{"formula": "SrHfO3", "sg": "R-3c", "xc": "PBE", "magnetic moment [μB per atom]": 0.0}
{"formula": "tetragonal KCuSe", "sg": "P4/nmm, #129", "xc": "r2SCAN", "magnetic moment [μB per atom]": 0.0}
{"formula": "cubic MgTi3C", "sg": "Pm-3m, #221", "xc": "r2SCAN", "magnetic moment [μB per atom]": 0.0}
{"formula": "hexagonal Hf5Si3", "sg": "P6_3/mcm, #193", "xc": "PBE", "magnetic moment [μB per atom]": 0.0}